Calculated properties

Compound  Symmetry  Case  Method  Remark  ΔM_tot per vacancy [μB]
Pt2AuSe6  C2/m, no. 12  neutral selenium-site vacancy  r²SCAN+rVV10  -  0.00
CoTi2Ta3O12  Cmmm, no. 65  neutral oxygen-site vacancy  r2SCAN meta-GGA  -  0.18
La2Pd2S5  P4_2/m, no. 84  neutral sulfur-site vacancy  r²SCAN+rVV10  -  0.00
cuspidine-type Pr4Ga2O9  -  neutral oxygen-site vacancy  r2SCAN meta-GGA  4f moments left out  0.00
Sr2CuAsTe  P6_3/mmc, no. 194  neutral copper-site vacancy  r2SCAN meta-GGA  -  0.00
layered LiCrO2  R-3m, no. 166  neutral oxygen-site vacancy  r²SCAN+U  -  0.00
Tl5Ir3O14  R-3m, no. 166  neutral oxygen-site vacancy  r2SCAN meta-GGA  -  0.00
Zn24Se6S17  Pm, no. 6  neutral zinc-site vacancy  r2SCAN meta-GGA  -  0.00
Gd2HfO5  Cmcm, no. 63  neutral hafnium-site vacancy  r2SCAN meta-GGA  -  2
Mg2NiPt  Fm-3m, no. 225  neutral nickel-site vacancy  r2SCAN meta-GGA  -  0.95
Zr10Ni4Pt6In6Sb3Te  P1, no. 1  neutral indium-site vacancy  r2SCAN meta-GGA  -  0.77
ordered In0.5Ga0.5N  P3m1, no. 156  neutral gallium-site vacancy  r2SCAN meta-GGA  unsure  0.00
Ba10CuB5N12  P4_2/mnm, no. 136  neutral barium-site vacancy  r2SCAN meta-GGA  unsure  0.00
CaLa2Y2W2O12  C2/m  neutral W vacancy  r2SCAN meta-GGA  -  0.00
ZnSiP2  P-4m2, no. 115  neutral zinc-site vacancy  r2SCAN meta-GGA  unsure  0.00
Mg9PdSi10P20  I-4, no. 82  neutral magnesium-site vacancy  r2SCAN meta-GGA  -  0.00
ScAlO3 perovskite  -  neutral scandium-site vacancy  r2SCAN meta-GGA  -  3
Sr2AgP  R-3m, no. 166  neutral silver-site vacancy  r2SCAN meta-GGA  unsure  0.00
La2PdGe  P2_1/m, no. 11  neutral palladium-site vacancy  r2SCAN meta-GGA  -  0.79
NbIrSn  F-43m, no. 216  neutral iridium-site vacancy  r2SCAN meta-GGA  -  0.00
Ba2CdAs2  Cmc2_1, no. 36  neutral cadmium-site vacancy  r2SCAN meta-GGA  -  0.00
brownmillerite Ca2MnGaO5  Ima2, no. 46  neutral oxygen-site vacancy  r2SCAN meta-GGA  -  2
PdThSe2  P21/c  neutral Se vacancy  r2SCAN meta-GGA  -  0.00
Hf2Sb  I4/mmm, no. 139  neutral hafnium-site vacancy  r2SCAN meta-GGA  -  0.00